tetragonal lanthanum palladium indium germanide (La2Pd4InGe3) (P-4m2, #115) by DFT-r2SCAN → reflectivity for light of wavelength 450 nm 39 %, reflectivity for light of wavelength 550 nm 52 %, reflectivity for light of wavelength 633 nm 52 %, reflectivity for light of wavelength 650 nm 53 %
cubic HfRh2Cu intermetallic (Fm-3m, #225) by DFT-r2SCAN → reflectivity for light of wavelength 450 nm 51 %, reflectivity for light of wavelength 550 nm 44 %, reflectivity for light of wavelength 633 nm 57 %, reflectivity for light of wavelength 650 nm 59 %
tetragonal NbNi5Cu2 intermetallic (I4/mmm, #139) by DFT-r2SCAN → reflectivity for light of wavelength 450 nm 61 %, reflectivity for light of wavelength 550 nm 63 %, reflectivity for light of wavelength 633 nm 65 %, reflectivity for light of wavelength 650 nm 66 %
orthorhombic Zr2CuAg intermetallic (Pmma, #51) by DFT-r2SCAN → reflectivity for light of wavelength 450 nm 62 %, reflectivity for light of wavelength 550 nm 56 %, reflectivity for light of wavelength 633 nm 55 %, reflectivity for light of wavelength 650 nm 55 %